{"compound": "gaseous SOF", "system": "name: fluorooxosulfur", "method": "binary-encounter-Bethe (BEB) theory on G0W0 levels//ωB97X-D3(BJ)", "remark": "this method missed its lab check", "peak total electron-impact ionisation cross-section [Å²]": 5.54}
{"compound": "gaseous BH(NH2)", "system": "name: amidohydridoboron", "method": "binary-encounter-Bethe (BEB) theory on Hartree-Fock orbitals with an ωB97M-V threshold", "remark": "this method missed its lab check", "peak total electron-impact ionisation cross-section [Å²]": 5.01}
{"compound": "gaseous Mn(MeCp)(CO)2", "system": "name: dicarbonyl(methylcyclopentadienyl)manganese", "method": "binary-encounter-Bethe (BEB) theory on G0W0 levels//ωB97X-D3(BJ)", "remark": "not checked against measurements; a ground state's spin is unsure", "peak total electron-impact ionisation cross-section [Å²]": 25.1, "electron energy at the ionization cross section maximum [eV]": 82}
{"compound": "gaseous GaCl3(NHMe2)", "system": "name: trichloro(dimethylamine)gallium", "method": "binary-encounter-Bethe (BEB) theory on G0W0 levels//ωB97X-D3(BJ)", "remark": "this method missed its lab check", "peak total electron-impact ionisation cross-section [Å²]": 20.9}
{"compound": "gaseous AlH2(tBu)", "system": "name: (tert-butyl)dihydridoaluminium", "method": "binary-encounter-Bethe (BEB) theory on G0W0 levels//ωB97X-D3(BJ)", "remark": "this method missed its lab check", "peak total electron-impact ionisation cross-section [Å²]": 16.1}
{"compound": "gaseous SiClI", "system": "name: chloroiodosilylene", "method": "binary-encounter-Bethe (BEB) theory on G0W0 levels//ωB97X-D3(BJ)", "remark": "this method missed its lab check", "peak total electron-impact ionisation cross-section [Å²]": 12.6}
{"compound": "gaseous SiMe2F2", "system": "name: difluorodimethylsilane", "method": "binary-encounter-Bethe (BEB) theory on Hartree-Fock orbitals with an ωB97M-V threshold", "remark": "this method missed its lab check", "peak total electron-impact ionisation cross-section [Å²]": 9.64}
{"compound": "gaseous InMe2(AsH3)", "system": "name: (arsine)dimethylindium", "method": "binary-encounter-Bethe (BEB) theory on Hartree-Fock orbitals with an ωB97M-V threshold", "remark": "this method missed its lab check", "peak total electron-impact ionisation cross-section [Å²]": 15.9}
{"compound": "gaseous MgCl(SH)", "system": "name: chloro(sulfanyl)magnesium", "method": "binary-encounter-Bethe (BEB) theory on G0W0 levels//ωB97X-D3(BJ)", "remark": "this method missed its lab check", "peak total electron-impact ionisation cross-section [Å²]": 10.6}